{"formula": "K3GdSi2O7", "sg": "P63/mcm", "xc": "r²SCAN and HSE06", "frequency of the most intense IR-active phonon [cm-1]": 932, "integrated molar absorption coefficient of the strongest IR band [km/mol]": 2217, "total IR intensity [km/mol]": 8510, "ωLO,max [cm-1]": 1039}
{"formula": "BaY2S4", "sg": "Pnma", "case": "electrons", "xc": "r²SCAN with spin–orbit coupling", "max. power factor/τ (T = 300 K) [×10¹⁰ W/(m K² s)]": 3.7, "max. power factor/τ (T = 600 K) [×10¹⁰ W/(m K² s)]": 10, "max. power factor/τ (T = 900 K) [×10¹⁰ W/(m K² s)]": 17}
{"formula": "Cd2SeS", "sg": "I-42d", "xc": "r²SCAN+rVV10", "square root of the c-axis mean-square displacement (MSD) of Cd at 298 K [angstrom]": 0.141, "root-mean-square displacement of cadmium perpendicular to the c axis at 298 K [angstrom]": 0.143, "square root of the c-axis mean-square displacement (MSD) of Se at 298 K [angstrom]": 0.126, "root-mean-square displacement of selenium perpendicular to the c axis at 298 K [angstrom]": 0.126, "square root of the c-axis mean-square displacement (MSD) of S at 298 K [angstrom]": 0.121, "root-mean-square displacement of sulfur perpendicular to the c axis at 298 K [angstrom]": 0.125}
{"formula": "Tl2AcPu3O12", "sg": "R-3m", "xc": "DFT (r2SCAN)", "square root of the c-axis mean-square displacement (MSD) of Tl at 298 K [angstrom]": 0.126, "root-mean-square displacement of thallium perpendicular to the c axis at 298 K [angstrom]": 0.193, "square root of the c-axis mean-square displacement (MSD) of Ac at 298 K [angstrom]": 0.080, "root-mean-square displacement of actinium perpendicular to the c axis at 298 K [angstrom]": 0.108, "square root of the c-axis mean-square displacement (MSD) of Pu at 298 K [angstrom]": 0.085, "root-mean-square displacement of plutonium perpendicular to the c axis at 298 K [angstrom]": 0.081}